a single W adatom on Cu(111) with Ge in a quarter of its top layer | transition-state theory on RPBE (remark: not checked against measurements; the adatom is metastable, as it's lower once it enters or rearranges the surface; functionals disagree on its spin; the added element's arrangement is assumed; the prefactor is assumed, and may be tenfold off) | site-to-site jump frequency per path along the easiest direction at 25 °C: 1.5e+11 s⁻¹
zinc-blende GaP, N substitutional on P next to an O substitutional on P, charge 0, spin 1/2, about Cs symmetry, nucleus: Ga with 1 N at 2.05 Å and 2 P at 2.43 Å, with the most spin | DD-PBE0 on HSE06 geometries | Voronoi atomic spin population ρ: 0.389 electrons